Simulation summary

tetragonal lanthanum orthoarsenate (LaAsO₄) (I4₁/amd, #141), lattice fixed to that of LaVO₄ by DFT-HSE06 => calculated direct band gap 6.090 eV, arithmetic mean of the Voigt and Reuss shear moduli 38.64 GPa, aggregate Young's modulus Y (VRH) 103.3 GPa, elastic constant C11 177.4 GPa, elastic constant C12 26.16 GPa, elastic constant C13 78.50 GPa
monoclinic Pt₂ZrSe₆ (C2/m, #12), +2.4% equibiaxial strain in (001), other strain components zero by PBEsol0 => calculated direct band gap 1.920 eV
tetragonal RuNiSmGe₂ (I-4m2, #119) by DFT-r2SCAN => formation enthalpy -0.63 eV per atom
monoclinic C₄H₉NO₄Se (Pc, #7), pressurized to 1.5 GPa by HSE06+D3(BJ) => calculated direct band gap 5.245 eV, hole eff. mass (directional harmonic avg.) 1.871 m_e